Computed values

At the r²SCAN level, ISW [F-43m] shows a density of 8.00 g/cm³, an energy relative to competing phases of 76 meV atom⁻¹ and a cohesive energy per atom of 4.57 eV/atom.
According to GGA-PBEsol, the (01-11) surface of Po2Te3 [P3121] has an E_surf of 0.26 J/m2.
At the r²SCAN level, La2(SeO3)3 [Cc] shows a density of 5.05 g/cm³, an energy relative to competing phases of 17 meV atom⁻¹ and a cohesive energy per atom of 4.96 eV/atom.
According to HSE, KLaLiO5Ta [P4/nmm] has a calculated E_g^dir of 4.99 eV and a calculated E_g^SOC of 4.92 eV.
At the G₀W₀@r²SCAN level, B2Hf2Tc [P4/mbm] (start: r²SCAN) shows a G0W0 electron lifetime at 2 eV of 17.0 fs, an electron inelastic mean free path λ at 2 eV in the G0W0 approximation of 5.1 nm, a τ_h at 2 eV (G₀W₀) of 7.2 fs, a hole IMFP at 2 eV (G0W0) of 1.7 nm and an electron inelastic mean free path λ at 5 eV in the G0W0 approximation of 1.4 nm.
At the Boltzmann equation in r²SCAN level, GaNOZn [R3m] (temperature: 300) shows a directionally averaged lattice contribution to the thermal conductivity at 300 K (DFT, r2SCAN) of 58.5 W/(m·K), a r2SCAN BTE phonon thermal conductivity κ_ph in the direction of poorest heat conduction at 300 K of 54.56 W/(m·K), a max/min LTC anisotropy at 300 K (DFT-r2SCAN + BTE) of 1.11, an average phonon broadening relative to mode frequency at 300 K from the BTE with the r2SCAN functional of 0.80 % and a r2SCAN BTE coherent share of κ_lat at 300 K of 0.00 %.
At the HSE level, Ag2AuTe6Y3 [P31m] shows a cell volume per atom of 31.6 Å³ per atom.
At the r²SCAN, from the Fermi surface level, ordered Mg0.25Zn0.75Au [P4/mmm] shows an average unscreened plasma frequency of 8.63 eV.
According to r²SCAN+rVV10, the (1 0 0) face of Al2LiSc [P4/mmm] has an E_surf of 1.27 J/m2.
According to r²SCAN, B18N21Rb [Pm] has a formation energy of -1.25 eV/atom.
According to r²SCAN+rVV10, the (1 0 0) face of Al2InSb3 [Amm2] has an ionisation energy of 5.04 eV.
At the r²SCAN level, Mg2ZrAlB8 [P6/mmm] shows a B_0 of 179 GPa.
According to GGA-PBEsol, MgN3Nb2 [P63/mcm] has a cell volume per atom of 10.2 Å³ per atom.
According to Meep, on r²SCAN+rVV10 with the gap of HSE06, Al2CdSb4Sn [I-4] has an extinction ratio of the wire-grid polariser at a wavelength of 365 nm of 46.1 dB and a pass-axis transmittance of the wire grid at 365 nm of 57 %.
At the r²SCAN+rVV10 level, β-indium monoselenide shows a density of 5.44 g/cm³, an energy relative to competing phases of -41 meV atom⁻¹ and a cohesive energy per atom of 3.33 eV/atom. As measured, it has a density of 5.55 g/cm³ (hexagonal).
According to perturbation theory (r²SCAN), Cu2Se3Ti [C222] (temperature: 600, bands: hse06, carriers: holes, doping: 19) has an ε_∞ used in AMSET of 8.8.
At the r²SCAN level, AlNY3 [Pm-3m] shows a B_0 of 93 GPa.
At the r²SCAN+U level, O4PtV [C2/m] shows a calculated E_gap of 0.80 eV.
According to GGA-PBEsol, the (1 1 0) face of InSc2Ti2W [P4/mmm] has an E_vac − E_F of 4.08 eV.
According to r²SCAN+rVV10, orthorhombic GeS [Pnma] has a shear modulus μ of 24 GPa and a Young's modulus E of 56 GPa.
According to r²SCAN, Bi2La [Cmce] has a density of 9.17 g/cm³, an energy relative to competing phases of 15 meV atom⁻¹, a cohesive energy per atom of 3.69 eV/atom and a total DOS at the Fermi energy of 0.32 per eV per atom.
According to LDA, Th4CHS [Imma] has a TDDFT reflectance at 58.4 nm of 4.9 %, a TDDFT reflectance at 30.4 nm of 1.28 %, a 1/α at 58.4 nm (TDDFT) of 11.4 nm and a 1/α at 30.4 nm (TDDFT) of 22.8 nm.
At the r²SCAN+rVV10 level, In3AlGeSiAs4 [Pmn21] shows a cell volume per atom of 25.4 Å³ per atom.
According to revTPSS, In2O12Ti5 [C2/m] has a magnetic moment of 0.00 Bohr magnetons per atom.
According to HSE, CdInGaSnO6 [R3] has a magnetic moment of 0.00 Bohr magnetons per atom.
At the r²SCAN level, Al3Fe6MnV2 [Immm] shows a magnetic moment of 0.00 Bohr magnetons per atom.
According to Boltzmann equation in r²SCAN+U, NaCuO2 (sodium cuprate(III)) [Pnma] (temperature: 300) has an average frequency-normalised phonon broadening at 300 K at the r2SCAN+U level of 2.0 % and a κ_C/(κ_P + κ_C) at T = 300 K (r2SCAN+U phonon BTE) of 5.19 %.
At the Boltzmann equation in r²SCAN+rVV10 level, SbSe [P21/m] (temperature: 300) shows a directionally averaged lattice thermal conductivity κ_L at 300 K from the r2SCAN phonon BTE of 1.47 W/(m·K), a r2SCAN BTE phonon thermal conductivity κ_ph in the direction of poorest heat conduction at 300 K of 0.58 W/(m·K), a max/min LTC anisotropy at 300 K (DFT-r2SCAN + BTE) of 4.89, an average phonon broadening relative to mode frequency at 300 K from the BTE with the r2SCAN functional of 5.16 % and a r2SCAN BTE coherent share of κ_lat at 300 K of 9.59 %.
According to r²SCAN, rock-salt ScS [Fm-3m] has an rms Fermi velocity of 7.66 10⁵ m/s, a plasma energy along the a direction of 6.71 eV, a Drude plasma frequency for E ∥ b of 6.71 eV and a ħω_p,c of 6.71 eV.
At the r²SCAN level, O9Ta2Ti2 [Cmcm] shows a B_0 of 138 GPa.
At the r²SCAN with independent particles and HSE06's gap, at long wavelengths level, Ga4Se5Zn [P3m1] shows a long-wavelength birefringence in the independent-particle approximation of 0.225 and a n(0) (IPA) of 2.82.
At the r²SCAN level, KSnF3 (potassium trifluorostannate(II)) [Pnma] shows a shear modulus μ of 10 GPa and a Young's modulus E of 27 GPa.